LiCd<sub>2</sub>AlS<sub>4</sub> (Pmn2<sub>1</sub>) / r2SCAN+rVV10 / formation energy -1.1 eV per atom
CsSeH (Cmc2<sub>1</sub>) / HSE06 / magnetic moment 0.0 μB per atom
Zr<sub>3</sub>Sn<sub>2</sub>N<sub>2</sub> (R-3m) / r2SCAN / volume 17 Å³ per atom
pyrochlore Lu2Ti2O7 (Fd-3m), compare: structure / RPBE / volume in RPBE 11.94 Å³ per atom / formation energy in RPBE -3.079 eV per atom
Fe<sub>2</sub>Ga<sub>5</sub>Si (Pnnm) / r2SCAN / largest atomic moment 0.59 μB / magnetisation 0.10 T / size of the spin polarisation at Fermi level 100 % / lead of parallel spins over the best other order 12 meV per magnetic atom
KAgZnSiO<sub>4</sub> (Pc), boron on the silicon site / r2SCAN, against HSE06's band edges / defect's acceptor level, above the valence-band top 1.57 eV / defect's deepest level, from the nearer band edge 1.57 eV
MnN (P4/mmm) / r2SCAN+U / shear modulus 59 GPa / Young's modulus 146 GPa
In<sub>4</sub>Sb<sub>3</sub>Se (I-42m) / r2SCAN+rVV10 / density 5.44 g/cm³ / energy above competing phases 103 meV/atom / cohesive energy 2.92 eV/atom / states at Fermi level 0.26 per eV per atom
Rb2O2 (Immm) / HSE06 / calculated least direct gap 3.47 eV / calculated band gap with spin-orbit coupling 3.39 eV
KBa<sub>2</sub>Bi<sub>5</sub>O<sub>12</sub> (P1) / r2SCAN / magnetic moment 0.0 μB per atom
Ra<sub>3</sub>Ge<sub>2</sub>Si<sub>2</sub>Se (Ima2) / r2SCAN+rVV10 / magnetic moment 0.0 μB per atom
Ti<sub>4</sub>BN<sub>2</sub> (Cmcm) / r2SCAN+rVV10 / magnetic moment 0.0 μB per atom